Simulation summary

According to LDA (VWN), NiV3 (space group #223) has a density of states within about 0.2 eV of the Fermi energy of 1.493 states/eV per atom.

According to MACE-MPA-0 (machine-learned potential), Rh3Au (space group Pm-3m) has a B0 of 206 GPa.

At the GGA-PBEsol level, TiSn3O8 (space group Immm) (+1% biaxial strain in the (001) plane) shows a CBM effective mass of 0.34 m0.

According to HSE, Al2BaBi2O7 (space group #155) (uniaxial strain ε = -3% along [0001]) has a mean atomic volume of 17.5 Å^3/atom.

According to GGA-PBEsol, CoPd5Si3 (space group #119) has a formation energy per atom of -0.61 eV per atom.

At the rev-vdW-DF2 level, HfSSe5Sn2 (space group #156) shows a formation energy per atom of -0.73 eV per atom.

At the HSE level, CrTa4NbGe6 (space group P2/m) shows a formation energy per atom of 0.04 eV per atom.

At the r²SCAN level, Ag12FeIn3 (space group #123) shows a density of states within about 0.4 eV of the Fermi energy of 0.388 states/eV per atom, a near-EF spin polarization of -25.01 % and a maximum site-projected spin moment of 3.213 μB.

At the RPA@r2SCAN level, F6LiRbSi (space group #149) shows a formation energy per atom of -3.35 eV per atom.

According to GGA-PBEsol, O4SiSn (space group #65) has a Debye temperature from elastic wave velocities of 721.8 K.

According to HSE, CsRbLa2O4 (space group P-6m2) has a formation energy per atom of -2.69 eV per atom.

According to r²SCAN, MgS2Sc2Se2 (space group #5) has a B0 of 28 GPa.

According to LDA, Se2SnTe2Zr (space group #8) (under biaxial strain of -3.6% in the (100) plane) has a density of states within about 0.2 eV of the Fermi energy of 0.267 states/eV per atom.

According to r²SCAN, C4MoNbSi2 (space group #156) has a density of states within about 0.4 eV of the Fermi energy of 0.389 states/eV per atom.

According to PET-OMat-S (machine-learned potential), CaIr2Pb7 (space group I4/mmm) has a formation energy per atom of -0.03 eV per atom.

According to GGA-PBEsol, AlO3Ti (space group #62) (under biaxial strain of +1.5% in the (001) plane) has a mean atomic volume of 9.1 Å^3/atom.

According to r²SCAN, Ni2In-type MnFeGe (space group P63/mmc) (+1% uniaxial strain along [1-100]) has a mean atomic volume of 13.1 Å^3/atom.

When InSb (sphalerite, F-43m) is measured, the band gap is 0.18 eV (at Γ). At the r²SCAN level, wurtzite InSb (remark: doubtful: the gap is so narrow that the bands may be crossed or inverted) shows a calculated bandgap energy of 0.04 eV.

At the rVV10+U level, CuLi2PS4 (space group #121) shows a mean atomic volume of 18.7 Å^3/atom.

According to PET-OMAD-S (machine-learned potential), La4SnTe4 (space group #12) has a B0 of 36 GPa.

At the PBEsol+SOC level, ReCl6 (space group P-31m) (+1% biaxial strain in the (0001) plane) shows a density of states within about 0.2 eV of the Fermi energy of 0.683 states/eV per atom, a maximum site-projected spin moment of 0.545 μB and a highest atom-resolved orbital moment mL in absolute value of 0.171 μB.

According to SevenNet-0 (machine-learned potential), BaSrZrTaO6 (space group P42/mmc) has a formation energy per atom of -3.07 eV per atom.

According to r²SCAN, As2BrClSr4 (space group #2) (P = 6 GPa) has a calculated bandgap energy of 0.44 eV.

At the PBEsol+U level, ClNRe (space group #129) shows a magnetization M of 0.13 μB/atom.